Simulation summary

Formula, Case, Method, Remark, Excess stress per surface in the direction of the 5.71 Å cell edge (positive values tensile) [N/m], Excess stress per surface transverse to the 5.71 Å cell edge (positive values tensile) [N/m], per-face excess shear stress magnitude along the 5.71 Å cell vector [N/m]
a free-standing (101) film of 3 cation layers cut from non-polar orthorhombic (Pbcn) HfO2, "indexed on a 4.9 × 5.7 × 5.2 Å cell, bare", r2SCAN+rVV10, "not checked against measurements; the film left that phase as it relaxed, and what it became depends on the search", 1.63, 5.70, 0.07